DFT results

Crystal & System & Functional & Remark & Result \\
\hline
interstitial Ag near the interface of amorphous HfO2 on amorphous In3GaZn2O8 & 0.5 Å into the amorphous In3GaZn2O8 from interface 2, bonded to 4 O at charge +3, bonded to 3 O + 1 Zn at charge +1 & hybrid DFT (HSE06) & one site in one model; the glass itself may hold the carrier; includes a wider rearrangement of the stack; this method missed its lab check; includes rebonding & unrelaxed trap level (+3 → +2, initial-state geometry) above the valence band top of amorphous In3GaZn2O8 2.14 eV; reorganisation energy released in charge state +2 after vertical charge transition from +3 1.40 eV; total mass-weighted displacement, +3/+2 5.0 amu^½ Å \\
an O vacancy near the interface of amorphous Al2O3 on amorphous In3GaZn2O8 & 2.3 Å into the amorphous In3GaZn2O8 from interface 1, at a site bonded to 2 Ga + 1 Zn & hybrid DFT (HSE06) & one site in one model; a metastable level; the glass itself may hold the carrier; not converged with the cell's size; this method missed its lab check; includes rebonding & unrelaxed trap level (+1 → 0, initial-state geometry) above the valence band top of amorphous In3GaZn2O8 2.91 eV; reorganisation energy released in charge state 0 after vertical charge transition from +1 0.85 eV; unrelaxed trap level (0 → +1, initial-state geometry) above the valence band top of amorphous In3GaZn2O8 0.82 eV; reorganisation energy released in charge state +1 after vertical charge transition from 0 1.25 eV; total mass-weighted displacement, +1/0 16.7 amu^½ Å \\